When a (0001)-cut slab of MnAu3 (about 9 Å thick, with Pd for the outermost Au) is calculated with HSE06 (remark: doubtful), the near-Fermi-level density of states (DOS, window half-width ≈ 0.2 eV) is 0.312 states/eV per atom and the near-EF spin polarization is -8.66 %.
When K2Au2ZrTe4 (C222) is calculated with SCAN+rVV10, the ΔHf is -0.9 eV per atom.